Calculated properties

Calculations on SiSe2 (P21/c) with r2SCAN+rVV10 yield a density of 3.65 g cm⁻³, an energy relative to competing phases of -500 meV atom⁻¹ and a cohesive energy Ec of 3.91 eV atom⁻¹. In experiments on SiSe2 (Ibam), the density is 3.65 g/cm³. In experiments on SiSe2 (phase not stated), the cohesive energy is 3.61 eV per atom (heats of formation).

Calculations on IrW₂₃N₄₈ (C222) with DFT-r2SCAN yield a density of 5.67 g cm⁻³, an energy relative to competing phases of 233 meV atom⁻¹, a cohesive energy Ec of 6.06 eV atom⁻¹ and an electronic density of states at the Fermi level N(EF) of 0.11 per eV per atom.

Calculations on Ba₄In₆O₁₃ (Iba2) with DFT-r2SCAN yield a density of 6.61 g cm⁻³, an energy relative to competing phases of 32 meV atom⁻¹ and a cohesive energy Ec of 4.78 eV atom⁻¹.

Calculations on In₂Ga₄O₉ (P3̄c1) with DFT-r2SCAN yield a density of 6.80 g cm⁻³, an energy relative to competing phases of 51 meV atom⁻¹ and a cohesive energy Ec of 4.74 eV atom⁻¹.

Calculations on Ag2CdSiS4 (Pc) with r2SCAN+rVV10 yield a density of 4.58 g cm⁻³, an energy relative to competing phases of -10 meV atom⁻¹ and a cohesive energy Ec of 3.66 eV atom⁻¹.

Calculations on B₆P (boron subphosphide) (R3̄m) with r2SCAN+rVV10 yield a density of 2.61 g cm⁻³, an energy relative to competing phases of -184 meV atom⁻¹ and a cohesive energy Ec of 6.23 eV atom⁻¹. In the lab, B6P (R-3m) shows a density of 2.599 g/cm³ (boron carbide type, 300 K, pycnometric).

With r2SCAN+rVV10, we obtain for Cs₂Li₂ZrS₄ (C222) a density of 3.26 g cm⁻³, an energy relative to competing phases of 53 meV atom⁻¹ and a cohesive energy Ec of 4.21 eV atom⁻¹.

Calculations on RbFe₂As₂ (I4/mmm) with DFT-r2SCAN yield a density of 5.05 g cm⁻³, an energy relative to competing phases of -84 meV atom⁻¹ and a cohesive energy Ec of 3.56 eV atom⁻¹.

Calculations on Ga₃Mo(NO₂)₄(NO₃)₁₆ (P1) with r2SCAN+rVV10 yield a density of 2.51 g cm⁻³, an energy relative to competing phases of 35 meV atom⁻¹ and a cohesive energy Ec of 3.84 eV atom⁻¹.

With DFT-r2SCAN, we obtain for Cs₂ZrGe₃O₉ (P6₃/m) a density of 4.73 g cm⁻³, an energy relative to competing phases of -26 meV atom⁻¹ and a cohesive energy Ec of 5.28 eV atom⁻¹.

Calculations on AgScSe₂ (P2₁2₁2₁) with r2SCAN+rVV10 yield a density of 5.88 g cm⁻³, an energy relative to competing phases of 22 meV atom⁻¹ and a cohesive energy Ec of 4.46 eV atom⁻¹. In experiments on it, the density is 5.33 g/cm³ (orthorhombic, AgErSe2 type, X-ray density).

With DFT-r2SCAN, we obtain for CaLaGa₃OS₆ (Cmm2) a density of 3.76 g cm⁻³, an energy relative to competing phases of 1 meV atom⁻¹ and a cohesive energy Ec of 4.58 eV atom⁻¹.

With DFT-r2SCAN, we obtain for Sc₁₀In₃Te₃ (P6̄2m) a density of 5.27 g cm⁻³, an energy relative to competing phases of 35 meV atom⁻¹, a cohesive energy Ec of 4.14 eV atom⁻¹ and an electronic density of states at the Fermi level N(EF) of 0.49 per eV per atom.

With DFT-r2SCAN, we obtain for Ra3Sn2O7 (I4/mmm) a density of 8.74 g cm⁻³, an energy relative to competing phases of -1 meV atom⁻¹ and a cohesive energy Ec of 5.01 eV atom⁻¹.

Calculations on LaCuZn (P-62m) with DFT-r2SCAN yield a density of 7.09 g cm⁻³, an energy relative to competing phases of 38 meV atom⁻¹, a cohesive energy Ec of 3.36 eV atom⁻¹ and an electronic density of states at the Fermi level N(EF) of 0.82 per eV per atom.

Calculations on ScPd6Sn (Fm-3m) with DFT-r2SCAN yield a density of 10.51 g cm⁻³, an energy relative to competing phases of 6 meV atom⁻¹, a cohesive energy Ec of 4.67 eV atom⁻¹ and an electronic density of states at the Fermi level N(EF) of 0.32 per eV per atom.

Calculations on LiSrMgGaS₄ (I4̄) with DFT-r2SCAN yield a density of 3.05 g cm⁻³, an energy relative to competing phases of 42 meV atom⁻¹ and a cohesive energy Ec of 4.05 eV atom⁻¹.

Calculations on Nb3Se2 (I4/mmm) with vdW-DF-cx yield a density of 7.61 g cm⁻³, an energy relative to competing phases of 33 meV atom⁻¹ and an electronic density of states at the Fermi level N(EF) of 0.40 per eV per atom.

Calculations on CaBe2Ge2-type SrPd₂Sb₂ with DFT-r2SCAN yield a density of 7.70 g cm⁻³, an energy relative to competing phases of -26 meV atom⁻¹, a cohesive energy Ec of 3.85 eV atom⁻¹ and an electronic density of states at the Fermi level N(EF) of 0.41 per eV per atom.

Calculations on InSb3Te6 (R3m) with r2SCAN+rVV10 yield a density of 6.38 g cm⁻³, an energy relative to competing phases of 4 meV atom⁻¹ and a cohesive energy Ec of 2.80 eV atom⁻¹.

Calculations on FeZn (P4/mmm) with DFT-r2SCAN yield a density of 8.04 g cm⁻³, an energy relative to competing phases of 9 meV atom⁻¹, a cohesive energy Ec of 3.07 eV atom⁻¹ and an electronic density of states at the Fermi level N(EF) of 0.40 per eV per atom.

Calculations on antiperovskite manganese nickel nitride (Pm3̄m) with DFT-r2SCAN yield a density of 6.75 g cm⁻³, an energy relative to competing phases of 53 meV atom⁻¹, a cohesive energy Ec of 4.19 eV atom⁻¹ and an electronic density of states at the Fermi level N(EF) of 0.56 per eV per atom.

Calculations on Pd6PtCu (Fm-3m) with DFT-r2SCAN yield a density of 12.75 g cm⁻³, a cohesive energy Ec of 4.31 eV atom⁻¹ and an electronic density of states at the Fermi level N(EF) of 1.50 per eV per atom.

Calculations on CdBe₄Te₅ (I4̄) with DFT-r2SCAN yield a density of 5.27 g cm⁻³, an energy relative to competing phases of 26 meV atom⁻¹ and a cohesive energy Ec of 3.22 eV atom⁻¹.

Calculations on Mg₃UN₄ (P2/c) with DFT-r2SCAN yield a density of 6.57 g cm⁻³, an energy relative to competing phases of 50 meV atom⁻¹ and a cohesive energy Ec of 4.98 eV atom⁻¹.

Calculations on GaSiO₃ (P3̄1m) with r2SCAN+rVV10 yield a density of 4.27 g cm⁻³, an energy relative to competing phases of 43 meV atom⁻¹ and a cohesive energy Ec of 5.79 eV atom⁻¹.

With DFT-r2SCAN, we obtain for RhAl₂ (Fd3̄m) a density of 5.84 g cm⁻³, an energy relative to competing phases of 33 meV atom⁻¹, a cohesive energy Ec of 5.05 eV atom⁻¹ and an electronic density of states at the Fermi level N(EF) of 0.37 per eV per atom.

Calculations on AgBiOTe (P4/nmm) with r2SCAN+rVV10 yield a density of 9.17 g cm⁻³, an energy relative to competing phases of 9 meV atom⁻¹ and a cohesive energy Ec of 3.42 eV atom⁻¹.

Calculations on ScZr₃CON₂ (P4/mmm) with DFT-r2SCAN yield a density of 6.43 g cm⁻³, an energy relative to competing phases of 158 meV atom⁻¹, a cohesive energy Ec of 7.09 eV atom⁻¹ and an electronic density of states at the Fermi level N(EF) of 0.27 per eV per atom.

Calculations on NaSn₂S₃ (Immm) with r2SCAN+rVV10 yield a density of 4.45 g cm⁻³, an energy relative to competing phases of 55 meV atom⁻¹, a cohesive energy Ec of 3.61 eV atom⁻¹ and an electronic density of states at the Fermi level N(EF) of 0.29 per eV per atom.

With r2SCAN+rVV10, we obtain for Pb₅Bi₃ (I4/mcm) a density of 10.99 g cm⁻³, an energy relative to competing phases of 16 meV atom⁻¹, a cohesive energy Ec of 2.88 eV atom⁻¹ and an electronic density of states at the Fermi level N(EF) of 0.49 per eV per atom.

Calculations on MgHfO₃ (magnesium hafnate) (R3̄) with r2SCAN+rVV10 yield a density of 7.35 g cm⁻³, an energy relative to competing phases of 69 meV atom⁻¹ and a cohesive energy Ec of 6.89 eV atom⁻¹.